HSE06 gives an added S atom (bonded to 1 Si at 2.00 Å; 2.7 Å into the amorphous SiO2 from the interface) at a Si dangling bond (backed by three O) with added S (charge -1; 2.9 Å into the amorphous SiO2 from the interface) in a stack of SiO$_2$/Si(001) (remark: one small model of the interface) a ground-state intrinsic atomic orbital (IAO) charge on the sulfur atom of -0.72 e.